[r2SCAN+rVV10] SiO2 on Si0.75Ge0.25(001) strained to Si, Si dangling bond (backed by two Si and one Ge, a centre of the Pb family) near the interface, 0.9 Å into the Si0.75Ge0.25 from interface 1, total charge 0, reaction: Si-H + HCl → Si-Cl + H2 (remark: one path at one site in one model; not checked against measurements): energy of the initial state with respect to a lone neutral passivated site and a free HCl molecule = 0.23 eV, transition state (TS) energy with the non-interacting neutral passivated defect and HCl gas molecule as the reference = 1.09 eV, final-state energy relative to the isolated neutral passivated site and gas-phase HCl = -0.63 eV, reaction energy for infinitely separated reactants and products = -0.79 eV
[RPBE] C dangling bond (three Si back bonds) near the interface of SiO2 with the polar faces of 4H-SiC, 0.8 Å into the 4H-SiC from interface 2, the C face, (000-1), of 4H-SiC against SiO2, total charge 0, reaction: C-H + HCl → C-Cl + H2 (remark: one path at one site in one model; not checked against measurements): energy of the initial state with respect to a lone neutral passivated site and a free HCl molecule = 0.94 eV, transition state (TS) energy with the non-interacting neutral passivated defect and HCl gas molecule as the reference = 7.21 eV, final-state energy relative to the isolated neutral passivated site and gas-phase HCl = 3.5 eV, reaction energy for infinitely separated reactants and products = 3.14 eV
[HISS] Si dangling bond back-bonded to one Ge, one O and one Si near the interface of HfO2/SiO2 on Si0.75Ge0.25(001) pseudomorphically strained to Si, 0.6 Å into the Si0.75Ge0.25 from interface 1, the upper (001) face of Si0.75Ge0.25 against SiO2, total charge 0, reaction: Si-H + HCl → Si-Cl + H2 (remark: one path at one site in one model; not checked against measurements): energy of the initial state with respect to a lone neutral passivated site and a free HCl molecule = -0.56 eV, transition state (TS) energy with the non-interacting neutral passivated defect and HCl gas molecule as the reference = 2.15 eV, final-state energy relative to the isolated neutral passivated site and gas-phase HCl = -0.02 eV, reaction energy for infinitely separated reactants and products = -0.28 eV